orthorhombic ScNi6Cu6 (Immm) was studied in DFT-r2SCAN, where its occupation n_3d per Sc atom equals 1.8, its Sc 3d-band center vs. E_F (occupied states) equals -2.67 eV, its occupation n_3d per Ni atom equals 8.9, its Ni 3d-band center vs. E_F (occupied states) equals -1.80 eV, its occupation n_3d per Cu atom equals 9.8 and its Cu 3d-band center vs. E_F (occupied states) equals -3.03 eV. monoclinic Cr2N (P2/c) was studied in DFT-r2SCAN, where its occupation n_3d per Cr atom equals 4.7, its Cr 3d-band center vs. E_F (occupied states) equals -2.42 eV, its occupation n_2p per N atom equals 4.2 and its N 2p-band center vs. E_F (occupied states) equals -5.60 eV. Within r²SCAN+rVV10, orthorhombic Ta3WS8 (Imm2) is found to have an occupation n_5d per Ta atom of 3.8, an occupation n_5d per W atom of 4.8, an occupation n_3p per S atom of 4.4 and a S 3p-band center vs. E_F (occupied states) of -3.34 eV. FePdAs (P21/m) was studied in DFT-r2SCAN, where its occupation n_3d per Fe atom equals 6.7, its Fe 3d-band center vs. E_F (occupied states) equals -2.80 eV, its occupation n_4d per Pd atom equals 9.2, its Pd 4d-band center vs. E_F (occupied states) equals -3.17 eV, its occupation n_4s per As atom equals 1.7 and its As 4s-band center vs. E_F (occupied states) equals -11.95 eV. Within r²SCAN+rVV10, triclinic NpSe4Cl6 (P-1) is found to have an occupation n_6d per Np atom of 2.1, an occupation n_5f per Np atom of 3.8, a neptunium 5f band centre (filled states only, valence band top at zero) of -0.70 eV, an occupation n_4p per Se atom of 3.6, an occupation n_3p per Cl atom of 5.4 and a chlorine 3p band centre (filled states only, valence band top at zero) of -2.23 eV. Within DFT-r2SCAN, ScCuB (Cmcm) is found to have an occupation n_3d per Sc atom of 1.9, a Sc 3d-band center vs. E_F (occupied states) of -2.33 eV, an occupation n_3d per Cu atom of 9.7, a Cu 3d-band center vs. E_F (occupied states) of -3.12 eV, an occupation n_2p per B atom of 2.7 and a B 2p-band center vs. E_F (occupied states) of -3.23 eV. Within DFT-r2SCAN, TiSnGeO6 (P-31c) is found to have an occupation n_4s per Ge atom of 0.6, a germanium 4s band centre (filled states only, valence band top at zero) of -7.55 eV, an occupation n_4p per Ge atom of 0.9, a germanium 4p band centre (filled states only, valence band top at zero) of -4.58 eV, an occupation n_2p per O atom of 5.0 and an oxygen 2p band centre (filled states only, valence band top at zero) of -2.51 eV. La2IrPd (Amm2) was studied in DFT-r2SCAN, where its occupation n_4d per Pd atom equals 9.2 and its Pd 4d-band center vs. E_F (occupied states) equals -3.49 eV.